Rh2In2Sn (P-3m1, #164), -1.5% biaxial strain in the (0001) plane | DFT-HSE06 | cell volume per atom: 18.6 Å³ per atom
HfTiZn2 (P4mm) | DFT-r2SCAN | formation energy per atom: -0.16 eV per atom
CuCdAlSe3 (Cm, #8) | r2SCAN+D3(BJ)-ATM | formation energy per atom: -0.72 eV per atom
YCo2Si2 (I4/mmm, #139) | WC | cell volume per atom: 14.3 Å³ per atom
rock salt scandium(III) nitride (Fm-3m, #225), +4.5% uniaxial strain along [111], other dimensions held | WC | DOS within ~0.2 eV of EF: 0.027 states/eV per atom
BeGaAlTe4 (I-4), +1.6% biaxial strain in the (001) plane | HISS+SOC | lowest Γ-point phonon frequency excluding acoustic modes (imaginary reported as negative): 75.80 cm-1
ordered YAl0.5In0.5Cl4 (P-1, #2) | evGW@r2SCAN | calculated minimum direct band gap: 5.053 eV
VNb2 (I4/mmm, #139) | PET-OMat-S (machine-learned potential) (remark: without LO-TO splitting) | top zone-centre optical mode: 194 cm-1
In5Al2Sb7 (R3m, #160) | PET-OMat-S (machine-learned potential) | formation energy per atom: -0.11 eV per atom
ordered InP0.25As0.5Sb0.25 (P-4m2, #115) | PET-OMAD-S (machine-learned potential) | formation energy per atom: -0.15 eV per atom
CdSbCl (P21/m, #11) | HSE06+D3(BJ) (remark: doubtful: it relaxed to a cell whose proportions differ from the given one's by over 8%) | cell volume per atom: 28.4 Å³ per atom
SnFBr (C2/m), at 6 GPa | mTASK (remark: doubtful: differences from other cells or methods may come from unequal k-meshes, smearings or other settings) | calculated minimum direct band gap: 3.361 eV
ordered Rb0.5K0.5TlCl2 (P2/m, #10) | DFT-r2SCAN | formation energy per atom: -1.70 eV per atom
ScGaWO6 (P-31c, #163) | DFT (LDA) (remark: doubtful: it includes the strain energy of another functional's geometry) | formation energy per atom: -2.74 eV per atom
GaAl4As5 (R3m) | DFT-PBEsol | lowest Γ-point phonon frequency excluding acoustic modes (imaginary reported as negative): 46.64 cm-1
CaAg3Ga2 (Cmmm, #65) | r2SCAN-L | DOS within ~0.2 eV of EF: 0.347 states/eV per atom
ordered Mg0.75Zn0.25Se (R-3m, #166) | DFT-HSE06 | me*: 0.26 m_e
MgZnHfO4 (Cm, #8) | DFT-PBEsol | hole eff. mass (directional harmonic avg.): 1.065 m_e | isotropic shear modulus μ (Hill approximation): 53.91 GPa | VRH-averaged elastic modulus E: 143.9 GPa | largest normal-mode wavenumber at the simulation cell's Brillouin-zone center: 719.4 cm-1 | Zn2HfO4–Mg2HfO4 mixing energy (C2/m endmembers as reference): 3.542 meV atom⁻¹ | Hill-averaged Poisson ratio: 0.335
ordered Au2Sb0.5P0.5Bi (I-4, #82) | MACE-MPA-0 (machine-learned potential) | formation energy per atom: 0.05 eV per atom
tetragonal CsN3 (I4/mcm) | DFT-PBEsol | static εr: 6.3
ordered CoNiAs0.25P0.75 (I4mm, #107), at 5 GPa | PET-OMAD-S (machine-learned potential) | cell volume per atom: 10.9 Å³ per atom
strontium zincate (P3121, #152) | MACE-MPA-0 (machine-learned potential) | C44: 31.12 GPa | Hill-averaged Poisson ratio: 0.350 | longitudinal sound speed in the polycrystalline material: 5.114 km/s | transverse elastic wave velocity in the polycrystal: 2.456 km/s | Debye characteristic temperature from elastic data: 327.5 K
BaSrPdO2Se (I4/mmm) | DFT-HSE06 | calculated band gap: 0.00 eV
MgPt2Ni (Cmmm, #65), +4.5% shear strain between [010] and [100] | DFT-PBEsol | magnetic moment per atom: 0.00 μB per atom